Formula, Space group, System, Theory, Remark, a_iso(⁷³Ge) [MHz], ⁷³Ge axial hyperfine parameter b (defined by A∥ = a + 2b) [MHz]
diamond-cubic Ge, Fd-3m, "(V(Ge)–As(Ge)) defect complex, at the measured lattice, charge -2, spin 1/2, about Cs symmetry, nucleus: Ge with 4 Ge at 2.45 to 2.49 Å, 4.32 Å from the atom with the most spin, mean of 2 alike", r²SCAN on HSE06 geometries, probably depends on the cell's size; sensitive to the k-mesh; the isotropic part lacks core polarization, -9.82, -2.14
rutile GeO2, P42/mnm, "F on O's site next to a vacancy of O, charge 0, spin 1/2, about C2v symmetry, nucleus: Ge with 4 O at 1.87 to 1.99 Å, with the most spin, mean of 2 alike", DFT-HSE06, the isotropic part lacks core polarization, -835, -4.46
zinc-blende Si0.5Ge0.5, -, "S(Si) defect, an ordered alloy, charge +1, spin 1/2, about Td symmetry, nucleus: Ge with 4 Si at 2.40 Å, 6.69 Å from the atom with the most spin, mean of 12 alike", DD-PBE0 on HSE06 geometries, the isotropic part lacks core polarization, -3.31, -0.01
α-quartz SiO2, P3_221, "(Hf(Si)–Ge(Si)) defect complex, charge -1, spin 1/2, about C1 symmetry, nucleus: Ge with 4 O at 1.79 to 1.96 Å, part of the defect and with the most spin", DD-PBE0 on HSE06 geometries, "a lower, rearranged state exists; the isotropic part lacks core polarization", -808, -18.1